Within DFT-r2SCAN, an O atom (bonded to 2 Ga and 1 Zn; 3.24 Å from the defect) at an O vacancy (charge +2; the missing O was bonded to 4 Zn; nearest metals Zn at 1.6 Å, Zn at 1.9 Å, Zn at 2.2 Å, Zn at 2.5 Å and Zn at 3.1 Å) in amorphous gallium-zinc oxide (1:5 Ga:Zn) (remark: such values missed their lab check; a learned potential made the glass; includes a lasting rearrangement of the glass; the sign means little, as η is near 1) is found to have a ¹⁷O quadrupolar coupling constant C_Q of 3.26 MHz and an EFG asymmetry parameter η of 0.91.

Within RPBE on rescaled r2SCAN geometries, a freestanding 1.26 nm thick membrane with (001) surface orientation, made of IrSi (space group Pnma, no. 62) (16 atomic planes, both surfaces ending in Si 0.89 Å above the adjacent Ir plane as cut) (remark: this method missed its lab check on elements' work functions) is found to have a work function of 4.71 eV.

Within binary-encounter-Bethe (BEB) theory on G0W0 levels//ωB97X-D3(BJ), gaseous ZnH(SMe) (name: hydrido(methanethiolato)zinc) (remark: not checked against measurements) is found to have an electron kinetic energy at the ionisation cross-section peak (E_peak) of 70 eV.

A pair made of a single vacancy and a substitutional B dopant in C (space group Fd3̄m, no. 227) (net spin moment: 2 μB for charge -1, 1 μB for charge -2) was studied in DD-r2SCAN (remark: the pair isn't bound at some charges), where its E(-/2-) - E_VBM equals 4.53 eV and its E_CBM - E(-/2-) equals 1.05 eV.

Within r2SCAN+rVV10, HBr adsorbed on GaN(101̄0) carrying a single OH on every top-layer Ga and a single H on every top-layer N (coverage 1.01 per nm², reacted: split into Br (unbound) and H (on O), 1 Br-H bond opened) (remark: not checked against measurements; other products may be lower) is found to have an energy of reactive adsorption from the gas phase, negative for exothermic adsorption of -1.10 eV.

Within TASK on r2SCAN geometries, GaSb (F-43m) with Mg on 1.56% of the Ga sites (2.7×10²⁰ cm⁻³) (periodic array of neutral dopants, at the undoped r2SCAN+rVV10 lattice, no spin-orbit coupling) (remark: not checked against measurements) is found to have a folding-corrected band slope dE/dk at the Fermi surface relative to the undoped band's of 0.97, an unfolded spectral weight at the Fermi wave vector k_F of 97 %, a Mg band character at E_F of 0.2 % and a wavefunction weight of the undoped band on the replaced atom at k_F of 0.3 %.

Within harmonic transition-state theory on rev-vdW-DF2, the elementary step cyclo[CH(SiI₂)CHCHCHCH]* → cyclo[CH(SiI)CHCHCHCH]* + I* on the Si/Ti-terminated Ti₅Si₃(0001) surface (remark: this method missed its lab check on barriers; the program warned about an electronic state; the surface itself rearranges) is found to have a log10(k_rev/s⁻¹) at 300 °C, per site at unit coverages of -7.0.

Within HSE06-D3(BJ)//r2SCAN+rVV10, the reaction Ca* + F* + C2H6(g) → Ca(C2H5)* + HF(g) at a top Ca atom (originally bonded to 7 F) on (111) CaF₂ surface (lateral cell area of 1.52 nm²) (remark: not checked against measurements) is found to have a ligand-uptake reaction energy of 3.18 eV.

extra O atom at an interstitial site near the amorphous ZrO₂/amorphous Al₂O₃ interface (2.7 Å into amorphous Al₂O₃ from interface 1, bonded to 1 Al + 1 O at charge +2 and to 2 Al + 1 Zr at charge -2) was studied in TASK (remark: one site in one model; not converged with the cell's size; its depth differs with its charge; the same calculation in HSE06 missed its lab check), where its E(-1/-2) − E_V, with E_V of amorphous ZrO₂ equals 0.99 eV.

A vacancy of B next to interstitial H in h-BN (space group P63/mmc) (at the measured lattice, charge -2, atom: N with 1 H at 1.06 Å and 2 B at 1.40 to 1.41 Å, 1.1 Å from the defect) was studied in r2SCAN ΔSCF (remark: such values missed their lab check), where its E_B(N 1s) − E_B(N 1s, perfect crystal) equals -2.61 eV, its initial-state contribution to the N 1s core-level shift relative to the perfect crystal equals -2.59 eV and its screening contribution to the N 1s binding-energy shift with respect to the pristine crystal equals -0.02 eV.

Within optB88-vdW on rev-vdW-DF2 geometries, an ordered monolayer of the amine C12H27N (R-NH2 → RNH2*, R = dodecyl) on pristine (0001) facet of Re (packing density 4.36 molecules/nm², 2 per supercell) (remark: not checked against measurements; noisy by about 0.05 eV) is found to have a work function of the unfunctionalized surface of 5.26 eV.

Within DFT-HSE06, substitutional Tc on the Zn site in wurtzite ZnO (charge +2, spin 1/2, about Cs symmetry, nucleus: O with 1 Tc at 1.90 Å and 3 Zn at 2.05 to 2.10 Å, 1.9 Å from the atom with the most spin, mean of 2 alike) (remark: the ground state is unsure) is found to have a principal component of A(¹⁷O) with the smallest absolute value of 3.53 MHz, an intermediate-magnitude principal value of the ¹⁷O hyperfine tensor of 6.51 MHz, a ¹⁷O A-tensor eigenvalue of largest magnitude of -8.13 MHz and a core contribution to the ¹⁷O Fermi contact term of 0.09 MHz.

The Mo_Ru-N_i pair in Ru (space group P6₃/mmc, no. 194) (96-site supercell, pair separation 4.28 Å, 1 common host neighbor, N coordinated by 6 Ru) was studied in DFT-r2SCAN, where its nearest N–Ru separation equals 1.99 angstrom.

Within LC-ωPBE-D3(BJ)/SMD//B3LYP-D4, the aqueous cleavage of the Si-N bond of SiF3-N(CH3)2 (a cluster model of SiCN) by OH⁻ (3 further explicit waters, etchant at 1 mol/L, associative path) (remark: this method missed its lab check) is found to have a Gibbs free energy of the third intermediate (adduct) relative to the separated reactants at 25 °C of -75.3 kJ/mol and a G_rel of the product complex (25 °C, reference: infinitely separated reactants) of -112.8 kJ/mol.

A pair made of an interstitial H atom and substitutional Ag on the Zn site in zinc-blende ZnS (space group F4̄3m, no. 216) (most stable geometry for each charge state) was studied in DFT-HSE06 (remark: not checked against measurements), where its hydrostatic strain-induced shift in formation energy for charge state q = 0 at ΔV/V = -1.5% equals 114 meV, its hydrostatic strain-induced shift in formation energy for charge state q = 0 at ΔV/V = +1.5% equals -112 meV, its ΔE_f at -2% biaxial strain in the (001) plane, lowest-energy defect orientation, q = 0 equals 113 meV, its ΔE_f at +2% biaxial strain in the (001) plane, lowest-energy defect orientation, q = 0 equals -132 meV, its ΔE_form (-1% strain, uniaxial stress ∥ [110], q = 0, most stable orientation) equals 26 meV and its ΔE_form (+1% strain, uniaxial stress ∥ [110], q = 0, most stable orientation) equals -35 meV.

Substitutional Mn on the C site in Mo₂C (space group Pbcn, no. 60) was studied in DFT-r2SCAN (remark: not checked against measurements), where its Mn impurity formation energy, referenced to bulk Mn and diamond equals 4.68 eV.